Calculated properties

| crystal | functional | remark | activation barrier relative to the adsorbed reactant [eV] |
|---|---|---|---|
| elementary step cyclo[CH₂CH₂CH₂CH₂CH₂CH]* → cyclo[CH₂CH₂CH₂CH₂CHCH]* + H* on the Mo(321) surface | optB88-vdW//rev-vdW-DF2 | the same calculation in rev-vdW-DF2 missed its lab check | 0.20 |
| elementary step cyclo[C(CHCH₃)CHCHCHCHCH]* → cyclo[C(CHCH₂)CHCHCHCHCH]* + H* on the Ru(101̄1) surface | rev-vdW-DF2 | this method missed its lab check | 0.36 |